DFT results

| Crystal | Space group | Method | Result | observed |
|---|---|---|---|---|
| Fr4NaCl5 | R-3m | r2SCAN+rVV10 shifted to the HSE06 gap | refractive index in the long-wavelength limit 1.63; ion-clamped dielectric constant 2.67; 589 nm refractive index 1.65; birefringence in the long-wavelength limit 0.006; birefringence value (Δn) at λ = 589 nm 0.007; Abbe number (ν$_d$) 46 | - |
| Sr2HgF8 | Immm | r2SCAN meta-GGA | volume per atom 13.3 Å^3/atom | - |
| Rb$_2$HgZn$_3$F$_{12}$ | P2$_1$/m | r2SCAN meta-GGA | Hg atomic magnetic moment μ(Hg) 0.25 μB | - |
| UCa2Tl2Se6 | C2/m | r2SCAN+SOC | VB spin splitting 0.00 meV; spin-splitting parameter α of the valence band 0.00 eV Å; conduction-band spin splitting Δ$_c$ 0.00 meV; spin-splitting parameter α of the conduction band 0.00 eV Å | - |
| SrNiZrS$_3$ | Cmcm | r2SCAN meta-GGA | bulk modulus 80 GPa | - |
| CsSrAcBr$_6$ | P-31c | r2SCAN+rVV10 | absolute value of eQV_zz/h at the bromine nucleus 33.6 MHz; highest pure quadrupole resonance frequency of bromine 17.9 MHz | - |
| Tl$_2$Pt$_2$O$_7$ pyrochlore | - | r2SCAN meta-GGA | splitting of the top two valence bands 0.00 eV | - |
| Pd$_6$CuAl$_5$ | Immm | r2SCAN meta-GGA | volume per atom 14.0 Å^3/atom | - |
| YCoNiGe$_2$ | I-4m2 | r2SCAN+SOC | Co orbital moment for magnetization along the c axis 0.052 μB; Ni orbital moment for magnetization along the c axis 0.017 μB; orbital moment μ$_L$ of Co for spins parallel to the a axis 0.051 μB; orbital moment μ$_L$ of Ni for spins parallel to the a axis 0.006 μB | - |
| C12H6N4O2S2 | P21/c | r2SCAN+rVV10 shifted to the HSE06 gap | E$_{onset}$ (direct absorption, α = 1/μm) 2.76 eV; calculated absorption onset relative to the band gap 0.00 eV; E$_{onset}$ (direct absorption, α = 10/μm) 2.77 eV; coefficient of direct absorption for 589 nm light 0.00 per μm; limiting efficiency of a 0.5-micrometre-thick solar cell based on the direct absorption spectrum 7.7 % | - |
| YPd$_5$Au$_2$ | I4/mmm | r2SCAN meta-GGA | enthalpy of formation -0.49 eV/atom | - |
| antimony(III) fluoride | C2/m | r2SCAN+rVV10 | ΔE$_{hull}$ 38 meV/atom; cohesive energy (E$_{coh}$) 3.84 eV/atom; ρ$_{calc}$ 4.79 g cm⁻³; energy of formation including the spin-orbit interaction -2.461 eV/atom | SbF3 (Ama2): cohesive energy = 3.66 eV per atom (heats of formation), formation enthalpy = -217.2 kcal/mol (298 K); SbF3 (orthorhombic, Ama2): density = 4.379 g/cm³ (294 K) |
| CoRh5 | P2/m | r2SCAN meta-GGA | plasma frequency ω$_p$ 5.56 eV; r.m.s. Fermi speed 3.74 ×10⁵ m/s; ρ·λ 6.56 ×10⁻¹⁶ Ω m²; smallest intraband plasma frequency 4.23 eV; largest principal plasma frequency 7.00 eV; electrical resistivity times electron mean free path (ρ·λ) for transport along the best axis 4.48 ×10⁻¹⁶ Ω m² | - |
| Hf$_5$ZrN$_5$ | C2/m | r2SCAN meta-GGA | elastic stiffness constant C$_{46}$ 2.1 GPa | - |
| Ca$_6$Sn$_2$ON | Fm-3m | r2SCAN meta-GGA | Bader volume averaged over Ca sites 14.4 Å3; Bader volume averaged over Sn sites 52.5 Å3; Bader volume averaged over O sites 17.0 Å3; Bader volume averaged over N sites 19.3 Å3 | - |
| VCo$_2$B$_4$ | Immm | r2SCAN meta-GGA | DOS at E$_F$ 0.30 per eV per atom | - |